First-principles data

At the r2SCAN meta-GGA level, polar orthorhombic (Pca21) Hf0.5Zr0.5O2 with Al on 6.25% of the cation sites, Ge on 3.12% of the cation sites and compensating vacancies on 1.56% of the O sites (stress-free, one quasi-random Zr15Hf14Al2GeO63 cell, uniform polarization reversal with oxygen crossing the cation planes, through Pbcm) (remark: the same calculation in r2SCAN+rVV10 missed its lab check; real films switch at far lower fields) shows an intrinsic coercive field from the path's steepest slope (forward) of 18.4 MV/cm and an intrinsic coercive field from the path's steepest slope (backward) of 16.7 MV/cm.
At the r²SCAN+rVV10 level, a Hf atom (in C6H18HfN3; bonded to 3 N, and to O of the surface) of the adsorbed product of the step O-H* + Hf(NMe2)4 → O-Hf(NMe2)3* + HNMe2 on Ge(100)-(2×1), with one OH and one H on each dimer, and every OH on the same side of the row (coverage 0.78 per nm²) (remark: the product may have lower forms) shows a shortest bond length Hf-N of 2.02 Å, a longest bond length Hf-N of 2.07 Å, a bond length Hf-O (to the surface) of 1.93 Å and a height above the adsorbate-free surface's top heavy atom of 1.7 Å.
According to PBE0-D3(BJ)/SMD//B3LYP-D4 with no outer waters and a literature proton hydration energy, the aqueous equilibrium C6H7O7⁻ ⇌ C6H6O7²⁻ + H⁺ (ligand, in any protonation state: citrate) (remark: the same calculation in ωB97M-V/SMD missed its lab check; the method's mean absolute error on like measurements is 3.8 log units) has a pKa at 25 °C of 3.7.
According to HSE06 hybrid DFT, B replacing Mg (B_{Mg}) in sellaite (MgF2) (each chemical potential set to the energy per atom of the pure element) (remark: not checked against measurements) has a formation energy with Fermi level in mid gap of 4.86 eV, a most stable charge with Fermi level in mid gap of 1 e, a formation energy with Fermi level at valence band top (charge +1) of 0.12 eV, a formation energy with Fermi level at valence band top (charge 0) of 7.82 eV and a formation energy with Fermi level at valence band top (charge -1) of 15.98 eV.
At the r²SCAN on HSE06 geometries level, a pair made of an interstitial Fe atom and a substitutional Zn dopant (Fe_{i}–Zn_{Si}) in diamond cubic Si (charge 0, spin 2, about Cs symmetry, nucleus: Si with 4 Si at 2.36 to 2.40 Å and 1 Fe at 2.91 Å, 2.91 Å from the atom with the most spin, mean of 2 alike) shows a net spin on the atom (in its Voronoi cell) of 0.001 electrons.
At the B2GP-PLYP-D3(BJ)//ωB97X-D3(BJ) level, electron-impact ion-pair formation from gas-phase Ba(OH) giving Ba⁺ + OH⁻ (remark: not checked against measurements) shows a thermochemical threshold energy at 0 K of 7.86 eV.
According to RPBE ΔSCF on r²SCAN+rVV10 geometries, a C atom (bonded to 3 H and In; C-In 2.18 Å; one of 2 alike) of intact adsorbed InMe3 on Mo(110), with half a layer of O in threefold hollows (2×1) (coverage 0.89 per nm²) (remark: not checked against measurements; at best metastable, as a reacted form is lower) has a core-level C 1s binding-energy shift (relative to C bonded to 3 H and In in gaseous InMe3, after adding the adsorbate-free surface's work function) of -1.58 eV.
At the r2SCAN meta-GGA level, an O atom (bonded to 2 In, 1 Ga and 1 Zn; 2.58 Å from the defect) at interstitial H (charge -1; as H on metal; nearest metals In at 1.8 Å, In at 2.5 Å, In at 2.9 Å, Zn at 3.3 Å and Zn at 3.5 Å) in amorphous In-Ga-Zn-O (In:Ga:Zn = 4:1:1) (remark: such values missed their lab check; a learned potential made the glass; usually not the lowest form at this charge; includes a lasting rearrangement of the glass) shows a quadrupole coupling C_Q of ¹⁷O of -2.34 MHz and a field-gradient asymmetry η of 0.67.
At the r2SCAN meta-GGA level, an O atom (bonded to 1 In, 2 Ga and 1 Zn; to 2 Ga and 1 Zn without the defect; 3.98 Å from the defect) at an O vacancy holding two H (charge +2; as one H on metal and a hydroxyl; the missing O was bonded to 3 In; nearest metals In at 2.0 Å, In at 2.3 Å, In at 2.6 Å, In at 2.9 Å and In at 3.3 Å) in amorphous In-Ga-Zn-O (In:Ga:Zn = 5:1:6) (remark: such values missed their lab check; a learned potential made the glass) shows a quadrupole coupling C_Q of ¹⁷O of 4.45 MHz and a field-gradient asymmetry η of 0.16.
According to transition-state theory on optB88-vdW//r²SCAN+rVV10, dichlorobis(cyclopentadienyl)hafnium adsorbed on a full inhibitor layer of bis(dimethylamino)dimethylsilane (bound by SiMe2(NMe2)2 + H* → SiC4H12N* + C2H7N; 2.1 per nm²), less one molecule per cell, on a-SiO2 (4.1 OH/nm²) (1.45 nm² supercell) (remark: not checked against measurements; one patch of a glass that a learned potential made; the reference layer relaxed to a lower form; the slab has a lower form; with estimated vibrations) has a Arrhenius activation energy of molecular desorption (250 °C) of 1.01 eV, a log10 of the rate constant of molecular desorption in s⁻¹ (150 °C) of 5.6, a log10 of the rate constant of molecular desorption in s⁻¹ (250 °C) of 8.0 and a log10 of the rate constant of molecular desorption in s⁻¹ (350 °C) of 9.5.
According to G₀W₀@r²SCAN + r²SCAN relaxation energies, Ni replacing Si (Ni_{Si}) in zinc-blende SiC (remark: less sure for a partly filled d or f shell; not converged with the cell's size; not checked against measurements) has a transition level above valence band (+2/+1) of 0.40 eV.
According to harmonic transition-state theory on rev-vdW-DF2, the reaction Ru(cymene)(chd)* → Ru(cyclo[C(C(CH3)2)CHCHC(CH3)CHCH])(chd)* + H* on Ru(0001) precovered with 3.8 NH per nm² (1.59 nm² cell, chd: 1,3-cyclohexadiene, cymene: p-cymene) (remark: this method missed its lab check on clean surfaces' barriers; the barrier may be too high, as the path starts above the reactants' lowest state; any barrier to entering the layer is left out; may be too fast, as any rise to the separated fragments isn't counted) has a log10 of the reaction probability per collision from the gas (300 °C, if the layer doesn't block it) of -0.1.
According to r²SCAN+rVV10//rev-vdW-DF2, CH3C(C)CH* on Al-terminated Al3Ti(110) (remark: the same calculation in rev-vdW-DF2 missed its lab check) has a formation energy (against CH4(g) and H2(g)) of 4.60 eV.
At the HSE06 hybrid DFT level, C replacing Zr (C_{Zr}) in ordered Hf0.5Zr0.5O2 (P-1, No. 2) (ordered alloy) (remark: this charge state isn't settled) shows a distance from the C atom to its nearest neighbour, O (charge +4) of 1.26 Å, a displacement of the C atom from the lattice site (charge +4) of 1.45 Å, a distance from the C atom to its nearest neighbour, O (charge +3) of 1.26 Å, a displacement of the C atom from the lattice site (charge +3) of 1.38 Å, a distance from the C atom to its nearest neighbour, O (charge 0) of 1.27 Å and a displacement of the C atom from the lattice site (charge 0) of 1.30 Å.
At the HSE06 hybrid DFT level, interstitial hydrogen near the interface between amorphous Al2O3 and the underlying amorphous SiO2 (site in a-Al2O3 at 2.5 Å from interface no. 2, bound to 1 O in the +1 state and to 2 Al in the -1 state) (remark: one site in one model; its depth differs with its charge; this method missed its lab check) shows an effective correlation energy U (charge 0) of -3.10 eV.
According to transition-state theory on rev-vdW-DF2//r²SCAN+rVV10, the reaction OH* + Hacac → acac* + H2O (Hacac = acetylacetone (enol)) on amorphous Al2O3 with 7.2 OH per nm² (1.11 nm² cell, gas at 10 Pa) (remark: this method missed its lab check on sticking probabilities; one patch of a glass that a learned potential made; the slab has a lower form) has a Arrhenius activation energy of the reaction from the adsorbed state (250 °C) of 0.63 eV, a log10 of the rate constant of the reaction from the adsorbed state in s⁻¹ (250 °C) of 7.0 and a log10 of the reaction probability per collision (250 °C) of -1.3.
According to r2SCAN meta-GGA, an O atom (bonded to 2 In and 2 Zn; 3.59 Å from the defect) at interstitial H (charge +1; as a hydroxyl; nearest metals Zn at 2.3 Å, Ga at 2.5 Å, In at 2.6 Å, Zn at 2.8 Å and In at 2.9 Å) in amorphous InGaZnO4 with a low mass density of 5.53 g cm⁻³ (remark: not checked against measurements; a learned potential made the glass; without the cell's charged background, about 0.2 eV higher per unit of positive charge; with the core hole its sign may differ) has an initial-state O 1s binding-energy shift (relative to its element's mean in the defect-free film) of 0.18 eV and an initial-state O 1s binding-energy shift (relative to the same atom without the defect) of 0.36 eV.
At the harmonic transition-state theory on r²SCAN+rVV10//rev-vdW-DF2 level, H transfer from adsorbed Hacac to the Co(0001) surface to form adsorbed acetylacetonate (Hacac: acetylacetone (enol), acac: acetylacetonate) (remark: the same calculation in rev-vdW-DF2 missed its lab check on barriers) shows a log10 of the forward rate constant in s⁻¹ (200 °C) of 6.8, a log10 of the forward rate constant in s⁻¹ (300 °C) of 8.0, a log10 of the forward rate constant in s⁻¹ (400 °C) of 8.8, a log10 of the backward rate constant in s⁻¹ (300 °C, per site at unit coverages) of -1.2 and a log10 of the reaction probability per collision from the gas (300 °C) of -0.2.
According to transition-state theory on r²SCAN+rVV10, the reaction AsH3(g) → AsH2* + H* (dissociative adsorption) at the two atoms of one dimer (bare Ge and bare Ge) on H-terminated Si(001)-(2×1) except at the reaction site (2.36 nm² surface cell) (remark: this method missed its lab check on barriers) has a log10 of the rate constant of crossing the barrier in s⁻¹ (from the adsorbed state, 800 °C) of 9.8 and a log10 of the rate constant of crossing the barrier in s⁻¹ (from the adsorbed state, 1000 °C) of 10.2.
According to DFT-LDA, O-doped wurtzite Ga0.75Sc0.25N with O on 12.5% of anion sites and charge-compensating vacancies on 4.17% of cation sites (σ = 0, single SQS configuration, Ga34Sc12N42O6) (remark: not checked against measurements) has a longitudinal sound speed along c at open circuit of 7.01 km/s.
At the ωB97M(2)//PBE0-D3(BJ) level, the gas-phase reaction Zr(SiMe3)(NMe2)3 → Zr(NMe2)3 + SiMe3 (remark: not checked against measurements) shows a bond dissociation enthalpy at 298 K of 267.5 kJ/mol.
At the r²SCAN+rVV10 level, B3-type GaN with cation-site occupancies of 33.3% Mg and 16.7% Ta (σ = 0, single SQS configuration, Ga24Mg16Ta8N48) (remark: not checked against measurements) shows an energy relative to the wurtzite phase of 62.5 meV per formula unit.
According to ωB97X-D3(BJ), gaseous Ir(EtCp)(C2H4)⁺ (doublet, cation of: (ethylcyclopentadienyl)(ethylene)iridium) has a shortest Ir-C distance (center to ligand) of 2.100 Å, a longest Ir-C distance (center to ligand) of 2.247 Å and a C2H4-Ir-EtCp angle of 144 degrees.
At the optB88-vdW//r²SCAN+rVV10 level, tetrakis(dimethylamido)hafnium adsorbed on a full inhibitor layer of bis(dimethylamino)dimethylsilane (bound by SiMe2(NMe2)2 + H* → SiC4H12N* + C2H7N; 3.1 per nm²), less one molecule per cell, on a-Ta2O5 (4.7 OH/nm²) (1.27 nm² supercell) (remark: not checked against measurements; one patch of a glass that a learned potential made; the slab has a lower form) shows a molecular adsorption energy (negative if bound) of -1.12 eV.
At the PBEsol ΔSCF on r²SCAN+rVV10 geometries level, a C atom (bonded to 3 H and Al; one of 2 alike) of intact adsorbed AlMe2Cl on bare MgO(100) (coverage 0.71 per nm²) (remark: not checked against measurements) shows a core-level C 1s binding-energy shift (relative to C bonded to 3 H and Al in gaseous AlMe2Cl) of -2.04 eV.
At the r²SCAN + Boltzmann transport with a constant mean free path level, Li2CuSn2 (I4_1/amd, No. 141) (r2SCAN-relaxed structure) (remark: this method missed its lab check) shows an apparent carrier density from the size of the mean Hall coefficient at 295 K of 1.24 ×10²² cm⁻³ and a Hall mobility at 295 K per nm of mean free path of 2.97 cm²/(V s).
At the HSE06 on r²SCAN geometries level, an O atom (bonded to 2 In, 1 Ga and 1 Zn at 1.82 to 2.27 Å) in amorphous In-Ga-Zn-O (In:Ga:Zn = 1:1:2) (pristine structure from quench run 2) (remark: such values missed their lab check; a learned potential made the glass) shows a quadrupole coupling C_Q of ¹⁷O of -3.14 MHz.
According to DFT-LDA, tetragonal (P42/nmc) ZrO2 with Se on 1.56% of the anion sites (variable-cell relaxation to zero stress, Zr32O63Se supercell) (remark: not checked against measurements; the tetragonal cell is distorted, and is tetragonal only on average; the cell is held, and may deform if free) has a mean optical permittivity of 5.67.
At the r²SCAN on r²SCAN+rVV10 geometries level, an I atom (in HfI3; bonded to Hf) of reacted HfI4 (split into HfI3 (on Hf and O) and I (on Hf)) on hydroxylated monoclinic HfO2(-111), with 2.3 terminal OH and 2.3 bridging OH per nm² (coverage 0.76 per nm²) (remark: other products may be lower) shows a Bader charge of I (ground state) of -0.55 e, a Bader charge of I (with the core hole, counting its charge) of 0.14 e and an adsorbate's gain of Bader electrons with the core hole (which overstates the charge transfer) of 0.20.
At the BEEF-vdW on rescaled rev-vdW-DF2 geometries level, substitutional S on the Ni site 3.8 Å below the Ni-terminated δ-Ni2Si(100) surface (b < a < c setting, S relaxes off-site) (remark: the same calculation in rev-vdW-DF2 missed its lab check on pure metals; the clean slab may be magnetic) shows a substitution energy (S taken from gaseous H2S minus H2, Ni returned to ferromagnetic solid Ni) of 2.09 eV.
According to rev-vdW-DF2 on r²SCAN+rVV10 geometries, W adatom on a free-standing 1H-MoTe2 monolayer with a V_Te2 column vacancy (top and bottom Te of the same column missing) (remark: the same calculation in r2SCAN+rVV10 missed its lab check) has a binding energy (at its deepest site, against the free atom, positive if bound) of 6.67 eV and an energy relative to an adatom on the pristine sheet (at its deepest site) of -4.91 eV.
According to optB88-vdW//rev-vdW-DF2, a (10-11) slab of Pd2Si (P-62m, No. 189) (outer planes as cut: Pd/Pd/Pd/Pd at depths of 0.0/0.3/0.6/1.1 Å) (remark: not checked against measurements) has a work function of 4.89 eV. When Pd2Si (P-62m) is measured, the work function is 5.1 eV (approximate mid-value of reported values).